Simulation summary

Mg3Rh4W [I4/mmm]
functional: r²SCAN
abs. cross section per particle volume (small sphere in water, 400–700 nm): 12 μm²/μm³
abs. cross section per particle volume (small sphere in water, 700–1350 nm): 4.2 μm²/μm³